Simulation summary

Sn2OH2 [C2/m], at the lattice parameters of Sn2OF2 | rVV10 | lowest zone-centre optic mode frequency (negative when imaginary) 42.39 cm^-1